Simulation summary

## Ca2Ti7O16 [R-3], holes
HSE06 + spin-orbit coupling results
maximum S²σ/τ at 300 K: 8.8 ×10¹⁰ W/(m K² s)
maximum S²σ/τ at 600 K: 24 ×10¹⁰ W/(m K² s)
maximum S²σ/τ at 900 K: 31 ×10¹⁰ W/(m K² s)

## monoclinic F4 Ge1 Mg1 [C2, monoclinic]
r2SCAN meta-GGA results
remark: signs depend on the cell's orientation
frequency-doubling coefficient d$_{22}$: -1.14 pm/V
frequency-doubling coefficient d$_{16}$: -0.29 pm/V
frequency-doubling coefficient d$_{14}$: 0.21 pm/V
frequency-doubling coefficient d$_{23}$: 0.12 pm/V

## trigonal Ba1 Bi2 Mg2 [P-3m1, trigonal], calculated at 600 K
r2SCAN+rVV10 results
frequency at 50% cumulative lattice thermal conductivity: 47 cm⁻¹
frequency at 90% cumulative lattice thermal conductivity: 72 cm⁻¹

## CaMgSi2O6 [C2/c], electrons
r2SCAN + spin-orbit coupling results
thermoelectric power (TEP) at 300 K with doping of 1e+18 per cubic centimetre: -400 uV/K
thermoelectric power (TEP) at 300 K with doping of 1e+19 per cubic centimetre: -210 uV/K
thermoelectric power (TEP) at 300 K with doping of 1e+20 per cubic centimetre: -67 uV/K

## rhombohedral Bi3 S6 Sc1 [R-3, rhombohedral]
r2SCAN+rVV10 results
root-mean-square displacement of Bi along one axis at 298 K: 0.121 Å
root-mean-square displacement of Sc along one axis at 298 K: 0.109 Å
root-mean-square displacement of S along one axis at 298 K: 0.120 Å

## monoclinic Hf1 O8 P2 Sr1 [C2/m, monoclinic]
r2SCAN meta-GGA results
Δa/a (%) per 1% ΔV/V: 0.55
percent change in lattice parameter b per 1% change in volume: 0.10
percentage change in lattice constant c for a volume change of 1%: 0.34

## Ba3Sc2O5S [P4/mmm]
r2SCAN meta-GGA results
root-mean-square displacement of Ba along one axis at 298 K: 0.089 Å
root-mean-square displacement of Sc along one axis at 298 K: 0.071 Å
root-mean-square displacement of O along one axis at 298 K: 0.097 Å
root-mean-square displacement of S along one axis at 298 K: 0.121 Å

## monoclinic tungsten trioxide (WO$_3$) [P2$_1$/c, monoclinic], calculated at 600 K
r2SCAN meta-GGA results
κ$_{lat}$: 4.5 W/m·K
isotopically pure κ$_{ph}$: 4.5 W/m·K
lattice thermal conductivity at a crystallite size of 100 nm: 4.1 W/m·K
phonon thermal diffusivity: 1.6 mm²/s
volumetric heat capacity at constant volume: 2.82 MJ/(m³ K)
mode-heat-capacity-weighted average anharmonic linewidth as a percentage of frequency: 3.9